Formula	Symmetry	Functional	Eg (r2SCAN+SOC) [eV]	experimental value
Ru3GaSiP	No. 19	r2SCAN with spin-orbit coupling	0.15	-
K2PbSnO3	No. 160	r2SCAN with spin-orbit coupling	1.38	-
HfSb2O6	P3	r2SCAN with spin-orbit coupling	2.09	-
Bi3Te2Cl5	No. 143	r2SCAN with spin-orbit coupling	1.49	-
Hg3BrF5	No. 8	r2SCAN with spin-orbit coupling	0.96	-
In2Te3	No. 44	r2SCAN with spin-orbit coupling	0.55	In2Te3 (sphalerite, F-43m): band gap = 1.04 eV
Tl3SbS3	R3m	r2SCAN with spin-orbit coupling	1.31	band gap = 1.48 eV (direct)
Ga9Sb7H2Te2	No. 38	r2SCAN with spin-orbit coupling	0.77	-
K2GaAlTe4	No. 121	r2SCAN with spin-orbit coupling	1.27	-
TaI3F6	P1	r2SCAN with spin-orbit coupling	1.47	-
Pb2InSe2Br	No. 156	r2SCAN with spin-orbit coupling	0.13	-
CsGe2Br5	No. 8	r2SCAN with spin-orbit coupling	1.61	-